r2SCAN+SOC run on hexagonal MgB₂, Mg-site Bi, 6.25% Bi doping finished: density of states within about 0.4 eV of the Fermi level = 0.202 states/eV per atom
r2SCAN meta-GGA run on Zr8In2C3N3 (space group P-3m1), Hf substituting for Zr (next to 6 C), 1 in 24 (remark: doubtful) finished: density of states within about 0.4 eV of the Fermi level = 0.254 states/eV per atom
GW (G₀W₀@r2SCAN) run on Sr₂CaAsPO₈ (space group R3m) finished: calculated band gap = 7.64 eV
DFT-LDA run on CaTiGe₂O₇ (space group C2), O-site P (site 2 of 4), substituted fraction x = 1/21 (remark: doubtful) finished: calculated widest gap near the Fermi level = 0.894 eV
GGA-PBEsol run on Pd₂AuCuSn₄ (space group P3̄m1) finished: formation energy = -0.35 eV/atom
r2SCAN meta-GGA run on ZnGa₂S₂Se₂ (space group P1) finished: bulk modulus = 49 GPa
optB86b-vdW run on MgHfPd₂ (space group P6₃/mmc), Pd-site Cu, substituted fraction x = 1/16 (remark: doubtful: it includes the strain energy of another functional's geometry) finished: substitution energy = 1.04 eV
r2SCAN meta-GGA run on YPSe₄, P-site Sb in a sheet, substituted fraction x = 1/6 finished: electron affinity = 4.62 eV
r2SCAN+D3(BJ)-ATM run on ZrPtSSe₃ (space group Pm), sheet, layer number N = 1 finished: cleavage energy = 0.31 J/m2
SevenNet-0 (machine-learned potential) run on Ca₂Rh₄InSb₃ (space group C222), Sb-site Pb (4-fold site), substituted fraction x = 1/9 finished: substitution energy = 0.76 eV
HISS run on La₂Pt₄Ga₃Si (space group P4̄m2), neutral Si-on-Ga antisite (4-fold site), cell size N_atoms = 30 finished: density of states within about 0.4 eV of the Fermi level = 0.420 states/eV per atom
WC run on NiAs-type AlP (space group P63/mmc), neutral Al-on-P antisite, 72-atom cell, P-rich (remark: doubtful: it includes the strain energy of another functional's geometry) finished: formation energy = 2.98 eV
HSE06 hybrid DFT run on Cs₄HF₃ (space group Pm3̄m), neutral missing Cs atom (next to 6 F), 32-atom simulation cell, with respect to the elemental phases (remark: doubtful: it includes the strain energy of another functional's geometry) finished: formation energy = 3.63 eV
r2SCAN meta-GGA run on Ti3Bi (space group I4/mcm), (101) surface, 11.8 Å film finished: work function = 3.96 eV
HSEsol+SOC run on (100)-oriented marcasite-type RuN₂ surface, d_slab = 8.1 Å finished: calculated band gap = 0.00 eV
r2SCAN meta-GGA run on Ga2O3 (space group Pbcn), (010) surface, 5.0 Å film finished: surface energy = 1.62 J/m2
r2SCAN+D3(BJ) run on Sn3PtS8 (space group P2/m), sheet, 2 layers finished: electron affinity = 4.83 eV
SCAN run on Y5Ir2Sb (space group I4/mcm) finished: density of states within about 0.4 eV of the Fermi level = 0.819 states/eV per atom
HSE06 hybrid DFT run on SrLa₂HfO₆ (space group R3), neutral missing La atom (site 1 of 2), 40-atom simulation cell, with respect to the elemental phases (remark: doubtful: it includes the strain energy of another functional's geometry) finished: formation energy = 12.43 eV
DD-RSH-CAM run on KInBr₃ (space group P3̄), In-site Ga (site 2 of 2), substituted fraction x = 1/8 finished: calculated widest gap near the Fermi level = 4.695 eV, calculated gap between filled and empty levels = 4.695 eV
vdW-DF-C09 run on LaYAsSb (space group R3m), neutral Y-on-La antisite, 28-atom simulation cell, with respect to the elemental phases (remark: doubtful: it includes the strain energy of another functional's geometry) finished: formation energy = 0.17 eV
HSE06 hybrid DFT run on AsP₃, As-site Se in a sheet, substituted fraction x = 1/12 finished: calculated widest gap near the Fermi level = 1.471 eV, calculated gap between filled and empty levels = 1.471 eV, net spin moment of the cell = 1 μB, largest spin moment on one atom = 0.373 μB
HSE06 hybrid DFT run on MnBiS₂Br (space group C2/m) (remark: not the ground state) finished: largest spin moment on one atom = 4.623 μB
r2SCAN meta-GGA run on L12 VPt₃, vanadium-site Sr, substituted fraction x = 1/8 (remark: doubtful) finished: net spin moment of the cell = 7.854 μB
HSE06 hybrid DFT run on Cs₂KZrOF₅ (space group I4mm), neutral H interstitial, cell size N_atoms = 30 finished: calculated widest gap near the Fermi level = 4.816 eV, calculated gap between filled and empty levels = 1.667 eV, net spin moment of the cell = 1 μB, largest spin moment on one atom = 0.667 μB
HSE06 hybrid DFT run on PtNi₃GeSi₃ (space group R3), neutral missing Pt atom, 32-atom simulation cell, with respect to the elemental phases (remark: doubtful: it includes the strain energy of another functional's geometry) finished: formation energy = 1.29 eV
r2SCAN+SOC run on VW4CN4 (space group P3m1), As substituting for N (site 4 of 4), 1 in 16 finished: density of states within about 0.4 eV of the Fermi level = 0.337 states/eV per atom
HSE06 hybrid DFT run on Mg₉In₂Sn (space group P4/mmm), neutral N interstitial, 24-atom simulation cell, with respect to the elemental phases (remark: doubtful: it includes the strain energy of another functional's geometry) finished: formation energy = -1.56 eV
HSE06 hybrid DFT run on YScAs (space group P4/nmm), (100) surface, 8.1 Å film finished: work function = 3.38 eV
MACE-MPA-0 (machine-learned potential) run on chalcopyrite AgGaTe₂, Ag-site Au, substituted fraction x = 1/8 finished: substitution energy = 0.24 eV
PBEsol+D3(BJ) run on Na2AgCl3 (space group Immm), (010) surface, 11.1 Å film finished: calculated band gap = 2.92 eV
GGA-PBEsol run on K5AgO2Cl2 (space group Cmmm), neutral K vacancy (13-fold site), 30-atom cell finished: calculated widest gap near the Fermi level = 2.031 eV, calculated gap between filled and empty levels = 0.000 eV